We ran r²SCAN+rVV10 on rhombohedral ordered AcTe0.5Se0.5 in R-3m, rhombohedral and found that its net magnetization is 0.00 Bohr magnetons per atom.
When trigonal Bi7Ru16VO48 in P-31m, trigonal is calculated with DFT-r2SCAN, the ρ is 7.30 g cm⁻³, the energy above the convex hull of competing phases is 69 meV/atom, the cohesive energy is 4.78 eV/atom and the density of states at the Fermi energy is 0.22 per eV per atom.
We ran DFT-r2SCAN on orthorhombic Ba4Co3O10 in Cmce, orthorhombic and found that its ρ is 6.24 g cm⁻³, its energy above the convex hull of competing phases is 44 meV/atom and its cohesive energy is 5.09 eV/atom.
We ran DFT-r2SCAN on hexagonal YMoN2 in P63/mmc, hexagonal and found that its ρ is 7.48 g cm⁻³, its energy above the convex hull of competing phases is 338 meV/atom, its cohesive energy is 5.81 eV/atom and its density of states at the Fermi energy is 0.90 per eV per atom.
When hexagonal Nb5Si3B in P63/mcm, hexagonal is calculated with DFT-r2SCAN, the volume is 14.8 Å3/atom.
When monoclinic Ta3V7Si6 in Cm, monoclinic is calculated with DFT-r2SCAN, the weighted surface energy of the Wulff shape is 2.568 J/m^2, the flatness of the equilibrium crystal shape is 1.13, the elongation of the Wulff polyhedron is 1.01, the Wulff shape sphericity Ψ is 0.97 and the formation energy of a 5 nm nanoparticle is -0.340 eV/atom.
When AgCuHgGeS4 in I-4 is calculated with r²SCAN+rVV10, the net magnetization is 0.00 Bohr magnetons per atom.
We ran DFT-r2SCAN on cubic Sr2Pd6As in Fm-3m, cubic and found that its volume is 19.2 Å3/atom.
We ran r²SCAN+rVV10, against HSE06's band edges on interstitial H in SnBr2 in Pnma and found that its min(E_T − E_V, E_C − E_T) for the deepest defect level is 1.54 eV, its donor level below the CBM is 1.54 eV, its acceptor ionisation energy (E_A − E_V) is 1.60 eV and its formation energy of interstitial H⁺ with the Fermi level at the valence band maximum is 0.19 eV.
We ran DFT-r2SCAN on the (031) face of orthorhombic scandium(II) oxide in Pmmn, orthorhombic (remark: on (031), with the saddle 0.53 eV below the gas) and found that its r2SCAN activation energy for NH3 dissociation from the gas phase is 0.00 eV.
We ran DFT-r2SCAN on orthorhombic LuAu3 in Pmmn, orthorhombic and found that its ρ is 16.62 g cm⁻³, its energy above the convex hull of competing phases is -7 meV/atom and its density of states at the Fermi energy is 0.33 per eV per atom.
We ran r²SCAN+rVV10 on orthorhombic NaBaSn in Pnma, orthorhombic (remark: the magnetic order is undecided) and found that its maximum on-site magnetic moment is 0.19 μ_B, its net magnetization is 0.00 T, its absolute value of the spin polarization at E_F is 0.00 % and its FM stabilisation energy against the most favourable competing order is 0.0 meV per magnetic atom.